DFT results

## w-AlN, Li-Sc pair (Li(Al)–Sc(Al)), charge 0, spin 1, about Cs symmetry, nucleus: Al with 4 N at 1.87 to 1.89 Å, 1.89 Å from the atom with the most spin, mean of 2 alike
r²SCAN on HSE06 geometries results
²⁷Al quadrupolar coupling constant: 3.20 MHz
N↑ − N↓ in the atom's Voronoi cell: -0.003 electrons